Calculated properties

With r2SCAN, we obtain for Li2SbAsO6 (R-3) (R-3 order with 100% unlike pairs) a V/N of 10.4 Å³ per atom.
Calculations on WS3 (Pm-3m) (+1.2% biaxial strain in the (111) plane) with optB88-vdW (remark: doubtful) yield a lowest optical phonon frequency at Γ (imaginary shown as negative) of -56.24 cm-1.